ScAgSn2 (P4/mmm, no. 123), compare: mixture
functional: PBEsol against the same mixture relaxed again
energy in PBEsol above the mixture of its competing phases: -8 meV per atom

TmPtGe2 (Immm, no. 71), compare: mixture
functional: PBEsol against the same mixture relaxed again
energy in PBEsol above the mixture of its competing phases: 1 meV per atom

BaBi2 (P21/m, no. 11), compare: mixture
functional: PBEsol against the same mixture relaxed again
energy in PBEsol above the mixture of its competing phases: -11 meV per atom

AlB2-type tantalum diboride, compare: mixture
functional: PBEsol against the same mixture relaxed again
energy in PBEsol above the mixture of its competing phases: 33 meV per atom

ZrSi2-type hafnium disilicide, compare: mixture
functional: PBEsol against the same mixture relaxed again
energy in PBEsol above the mixture of its competing phases: -63 meV per atom

ScHfGe4 (Amm2), compare: mixture
functional: PBEsol against the same mixture relaxed again
energy in PBEsol above the mixture of its competing phases: -42 meV per atom

Y3Ni4Zn2 (Amm2, no. 38), compare: mixture
functional: PBEsol against the same mixture relaxed again
energy in PBEsol above the mixture of its competing phases: 49 meV per atom

LaMgCu2 (P63/mmc, no. 194), compare: mixture
functional: PBEsol against the same mixture relaxed again
energy in PBEsol above the mixture of its competing phases: 24 meV per atom

CaNiIn4 (Cmcm, no. 63), compare: mixture
functional: PBEsol against the same mixture relaxed again
energy in PBEsol above the mixture of its competing phases: -3 meV per atom

Ca3YZn4 (P4/mmm, no. 123), compare: mixture
functional: PBEsol against the same mixture relaxed again
energy in PBEsol above the mixture of its competing phases: 19 meV per atom

Fe2Co3Ge (P-3m1), compare: mixture
functional: PBEsol against the same mixture relaxed again
energy in PBEsol above the mixture of its competing phases: -3 meV per atom